rhombohedral Nb6Mn7 (R-3m), (10-11) slab, 12.4 Å thick layer by DFT-PBEsol -> magnetic moment 0.2 μB/atom
rhombohedral Ba2Au6ZnGa (R-3m), Al replacing Ga, 1 of 4 replaced by DFT-PBEsol -> density of states within about 0.4 eV of the Fermi level 0.407 states/eV per atom
monoclinic Sn4GeSSe9 (Cm), isolated sheet, layer count 2 by rVV10 -> theoretical band gap 0.3 eV
monoclinic Sr2GaSbP (P21/m), (0 1 0) slab, 6.6 Å thick layer by r²SCAN+SOC -> theoretical band gap 0.0 eV
trigonal W3Se2Te4 (P3m1), Ta replacing W (site 2 of 3), 1 of 12 replaced by DFT (LDA) (remark: doubtful) -> net spin moment of the cell 0.009 μB, largest spin moment on one atom 0.002 μB
PdAgZnIn (F-43m), (110) surface, 9.0 Å film by hybrid DFT (HSE06) -> theoretical band gap 0.0 eV
orthorhombic NbNiGe (Pnma) by hybrid DFT (HSE06) -> volume 14 Å³/atom
tetragonal RbK2TeH (P4/mmm), Cs replacing Rb, with 12.5% cesium by DFT-PBEsol -> theoretical widest gap near the Fermi level 2.555 eV, theoretical gap between filled and empty levels 2.555 eV
orthorhombic FeCo4Pd5 (Pmmm) by EAM (force field) -> elastic Debye temperature 345.8 K
1T-NbTe2 (P-3m1), Pb substituting for Nb, 25% Pb by r²SCAN+rVV10 -> density of states within about 0.4 eV of the Fermi level 0.474 states/eV per atom
monoclinic Ta3TiC3Si (Cm), neutral Ta vacancy (site 3 of 3), relative to the pure elements, supercell of 24 atoms by DFT (LDA) (remark: doubtful: it includes the strain energy of another functional's geometry) -> formation energy 4.6 eV
Ni5Ge (C2/m), (100) surface, 3.7 Å film by r²SCAN+rVV10 (remark: doubtful: it includes the strain energy of another functional's geometry) -> surface energy 2.6 J/m2